Compound & Space group & Case & Functional & Result \\
\hline
monoclinic SnSe₅ & C2/m & tin-119 Mössbauer spectra & r2SCAN+rVV10 & isomer shift against CaSnO3 or SnO2 (Sn) 1.37 mm/s; quadrupole splitting (Sn) 0.04 mm/s; field gradient Vzz (Sn) -0.50 ×10²¹ V/m²; field gradient's asymmetry (Sn) 0.62 \\
triclinic Na₂HfSi₂O₇ & P1̄ & - & r2SCAN + SOC & valence spin splitting 0.00 meV; valence spin splitting coefficient α 0.00 eV Å; conduction spin splitting 0.00 meV; conduction spin splitting coefficient α 0.00 eV Å \\
tetragonal CaIn₂Te₄ & I4̄ & - & HSE06 & computed least direct gap 2.30 eV; computed band gap with spin-orbit coupling 1.95 eV; computed least direct gap with spin-orbit coupling 2.03 eV \\
monoclinic NaLi₂Np₃Se₆ & C2/m & - & HSE06 & computed band gap 1.32 eV \\
trigonal Ba₃Ga₂HfO₈ & P3̄m1 & - & r2SCAN + SOC & r2SCAN gap with the coupling 4.52 eV \\
LaZn5Ga7 & Imm2 & - & r2SCAN & mean Bader basin volume (La) 22.3 Å³; mean Bader basin volume (Zn) 15.3 Å³; mean Bader basin volume (Ga) 18.2 Å³ \\
hexagonal LaPt₃AuB & P6/mmm & - & r2SCAN & formation energy -0.84 eV per atom \\
trigonal Ba₃CaIr₂O₉ & P3̄m1 & - & r2SCAN & mean Bader charge (Ba) 1.59 e; mean Bader charge (Ca) 1.56 e; mean Bader charge (Ir) 2.01 e; mean Bader charge (O) -1.15 e \\
rhombohedral Ni₃ZnGa₃ & R3̄m & - & r2SCAN & mean interband ε2 from 800 to 2500 nm 16 \\
rhombohedral MnTi(SO₄)₃ & R3c & - & r2SCAN+U & electrons per atom (filled shells, Mn 3d) 5.1; band centre from the valence band top (filled shells, Mn 3d) -1.56 eV; electrons per atom (filled shells, Ti 3d) 1.9; band centre from the valence band top (filled shells, Ti 3d) -5.17 eV; electrons per atom (filled shells, S 3p) 1.2; band centre from the valence band top (filled shells, S 3p) -7.26 eV \\
Y8Sn3AsTe4 & R-3m & - & r2SCAN+rVV10 & band centre from the Fermi level (filled shells, As 4s) -11.07 eV; electrons per atom (filled shells, As 4p) 4.0; band centre from the Fermi level (filled shells, As 4p) -3.00 eV; electrons per atom (filled shells, Te 5s) 1.7; band centre from the Fermi level (filled shells, Te 5s) -12.30 eV; electrons per atom (filled shells, Te 5p) 4.6 \\
FeRh2Ir9 & P4/mmm & - & r2SCAN & log moment slope with log volume 0.89; hydrostatic bulk modulus 336 GPa \\
monoclinic CsPu₃F₁₀ & C2/m & - & r2SCAN+U & nearest neighbours (Pu–F) 2.30 Å; nearest neighbours (Cs–F) 2.95 Å \\
SrMn5As3 & Cmcm & - & r2SCAN & net magnetic moment 0.00 μB per atom \\
orthorhombic Al₂GeO₄ & Ama2 & - & r2SCAN shifted to the HSE06 gap & refractive index at 589 nm (along a) 1.79; refractive index at 589 nm (along b) 1.73; refractive index at 589 nm (along c) 1.83 \\
triclinic C₂₀H₂₈CuN₁₀O₈ & P1̄ & - & r2SCAN+rVV10 & net magnetic moment 0.01 μB per atom \\
tetragonal ZnGaAlTe₄ & I4̄ & - & r2SCAN+rVV10 & elastic constant (C16) 0.4 GPa \\
orthorhombic Sc₃GaO & Cmcm & - & r2SCAN & interband ε2 (0.5 eV) 31; interband ε2 (0.75 eV) 23; interband ε2 (1 eV) 19; interband ε2 (1.25 eV) 16; interband ε2 (1.5 eV) 15; interband ε2 (2 eV) 13 \\
La8Bi4SbTe3 & R-3m & - & r2SCAN+rVV10 & interband ε2 (3 eV) 10; interband ε2 (5 eV) 11 \\
Sb2O5 & C2/c & - & r2SCAN & mean electron effective mass 0.26 electron masses \\
tetragonal La₂Pt₃AuGe₄ & P4̄m2 & - & r2SCAN & mean interband ε2 from 800 to 2500 nm 27 \\
orthorhombic ZrVB₃ & Cmcm & - & r2SCAN & quadrupole coupling size (V) 6.15 MHz; highest NQR line (V) 1.27 MHz \\
monoclinic AuCrS₄ & P2/m & - & r2SCAN & field gradient Vzz (Cr) -0.66 ×10²¹ V/m²; field gradient's asymmetry (Cr) 0.87; quadrupole coupling size (Cr) 2.40 MHz; highest NQR line (Cr) 1.34 MHz \\
monoclinic Ag₂Au₃Ga₂ & C2/m & - & r2SCAN & interband ε2 (0.5 eV) 67; interband ε2 (0.75 eV) 54; interband ε2 (1 eV) 47; interband ε2 (1.25 eV) 39; interband ε2 (1.5 eV) 31; interband ε2 (2 eV) 18 \\
orthorhombic Rb₃ZnBr₅ & Pnma & - & r2SCAN+rVV10 & mean Bader basin volume (Rb) 28.7 Å³; mean Bader basin volume (Zn) 13.0 Å³; mean Bader basin volume (Br) 41.5 Å³ \\
NiRhO4 & I41md & - & HSE06 & sizes of the largest moments within atomic spheres (Ni) 1.08 μB; sizes of the largest moments within atomic spheres (O) 0.17 μB \\
Y2Rh2Si & C2/c & - & r2SCAN & mean Bader basin volume (Y) 15.6 Å³; mean Bader basin volume (Rh) 23.6 Å³; mean Bader basin volume (Si) 18.8 Å³ \\
rhombohedral MgZn₆Ga₈ & R3̄ & - & r2SCAN & reflectance (450 nm) 83 %; reflectance (550 nm) 85 %; reflectance (633 nm) 84 %; reflectance (650 nm) 84 % \\
Sc2Ru3Ga & R-3m & - & r2SCAN & states at the Fermi level per eV per atom of its element (Sc 3d) 0.51; states at the Fermi level per eV per atom of its element (Ru 4d) 0.61; states at the Fermi level per eV per atom of its element (Ga 4s) 0.061; states at the Fermi level per eV per atom of its element (Ga 4p) 0.27 \\
Sm2Ti2O5S2 & I4/mmm & - & r2SCAN & mean Bader charge (Sm) 2.06 e; mean Bader charge (Ti) 2.33 e; mean Bader charge (O) -1.24 e; mean Bader charge (S) -1.29 e \\
tetragonal BaNiPtGe₂ & I4̄m2 & - & r2SCAN & mean Bader charge (Ba) 1.33 e; mean Bader charge (Ni) -0.13 e; mean Bader charge (Pt) -1.00 e; mean Bader charge (Ge) -0.10 e \\
ScRh3Zn2 & P-3m1 & - & r2SCAN & shear modulus 73.6 GPa; Young's modulus 194 GPa; Poisson ratio 0.32; density 9.41 g/cm³; hydrostatic bulk modulus 176 GPa; universal anisotropy index 0.31 \\